## FeMg2Na2H8 [Pbam, #55]
DFT-r2SCAN results
position of the strongest infrared absorption band: 1417 cm⁻¹
infrared intensity I_IR of the strongest IR-active phonon: 2125 km/mol
infrared intensity sum: 11415 km/mol
highest infrared-active longitudinal optical mode frequency: 1790 cm⁻¹

## Sc2P3N7 [P-42_1m, #113]
DFT-r2SCAN results
position of the strongest infrared absorption band: 969 cm⁻¹
infrared intensity I_IR of the strongest IR-active phonon: 3367 km/mol
infrared intensity sum: 16890 km/mol
highest infrared-active longitudinal optical mode frequency: 1186 cm⁻¹

## LiInMo2O8 [C2/c]
DFT-r2SCAN results
position of the strongest infrared absorption band: 546 cm⁻¹
infrared intensity I_IR of the strongest IR-active phonon: 1508 km/mol
infrared intensity sum: 11530 km/mol
highest infrared-active longitudinal optical mode frequency: 972 cm⁻¹

## Zn2Te3O8 [C2/c]
DFT-r2SCAN results
position of the strongest infrared absorption band: 207 cm⁻¹
infrared intensity I_IR of the strongest IR-active phonon: 1463 km/mol
infrared intensity sum: 9620 km/mol
highest infrared-active longitudinal optical mode frequency: 761 cm⁻¹

## Ag4BaSe3 [Cmcm, #63]
DFT-r2SCAN results
position of the strongest infrared absorption band: 84 cm⁻¹
infrared intensity I_IR of the strongest IR-active phonon: 287 km/mol
infrared intensity sum: 1160 km/mol
highest infrared-active longitudinal optical mode frequency: 196 cm⁻¹

## GaPOS3 [P1, #1]
DFT-r2SCAN results
position of the strongest infrared absorption band: 978 cm⁻¹
infrared intensity I_IR of the strongest IR-active phonon: 1126 km/mol
infrared intensity sum: 3331 km/mol
highest infrared-active longitudinal optical mode frequency: 1039 cm⁻¹

## Hf3Gd4O12 [P-1, #2]
r2SCAN and HSE06 results
position of the strongest infrared absorption band: 274 cm⁻¹
infrared intensity I_IR of the strongest IR-active phonon: 3382 km/mol
infrared intensity sum: 18015 km/mol
highest infrared-active longitudinal optical mode frequency: 710 cm⁻¹

## CrZnSF5 [P1, #1]
r2SCAN+U and HSE06 results
position of the strongest infrared absorption band: 539 cm⁻¹
infrared intensity I_IR of the strongest IR-active phonon: 498 km/mol
infrared intensity sum: 2223 km/mol
highest infrared-active longitudinal optical mode frequency: 650 cm⁻¹

## half-Heusler IrHfSb [F-43m, #216]
DFT-r2SCAN results
position of the strongest infrared absorption band: 175 cm⁻¹
infrared intensity I_IR of the strongest IR-active phonon: 447 km/mol
infrared intensity sum: 631 km/mol
highest infrared-active longitudinal optical mode frequency: 204 cm⁻¹

## Co2Ca3O6 [C2/c, #15]
r2SCAN+U and HSE06 results
position of the strongest infrared absorption band: 314 cm⁻¹
infrared intensity I_IR of the strongest IR-active phonon: 1228 km/mol
infrared intensity sum: 7288 km/mol
highest infrared-active longitudinal optical mode frequency: 672 cm⁻¹

## BaZn2P2O8 [P2_1/c, #14]
DFT-r2SCAN results
position of the strongest infrared absorption band: 1001 cm⁻¹
infrared intensity I_IR of the strongest IR-active phonon: 1434 km/mol
infrared intensity sum: 7707 km/mol
highest infrared-active longitudinal optical mode frequency: 1151 cm⁻¹

## BaSrAuAs [F-43m]
r2SCAN+rVV10 and r2SCAN results
position of the strongest infrared absorption band: 115 cm⁻¹
infrared intensity I_IR of the strongest IR-active phonon: 1167 km/mol
infrared intensity sum: 1288 km/mol
highest infrared-active longitudinal optical mode frequency: 156 cm⁻¹

## PbBiO5P [P-1, #2]
DFT-r2SCAN results
position of the strongest infrared absorption band: 956 cm⁻¹
infrared intensity I_IR of the strongest IR-active phonon: 1474 km/mol
infrared intensity sum: 7397 km/mol
highest infrared-active longitudinal optical mode frequency: 1080 cm⁻¹

## Ta2Bi2SrO9 [Cmc2_1, #36]
r2SCAN+rVV10 and r2SCAN results
position of the strongest infrared absorption band: 605 cm⁻¹
infrared intensity I_IR of the strongest IR-active phonon: 2908 km/mol
infrared intensity sum: 21927 km/mol
highest infrared-active longitudinal optical mode frequency: 950 cm⁻¹

## Al3BC [P6_3/mmc, #194]
DFT-r2SCAN results
position of the strongest infrared absorption band: 608 cm⁻¹
infrared intensity I_IR of the strongest IR-active phonon: 3730 km/mol
infrared intensity sum: 9451 km/mol
highest infrared-active longitudinal optical mode frequency: 831 cm⁻¹

## K3NpO4(OH)2·2H2O [P2_1/c, #14]
DFT-r2SCAN results
position of the strongest infrared absorption band: 3012 cm⁻¹
infrared intensity I_IR of the strongest IR-active phonon: 4185 km/mol
infrared intensity sum: 15099 km/mol
highest infrared-active longitudinal optical mode frequency: 3557 cm⁻¹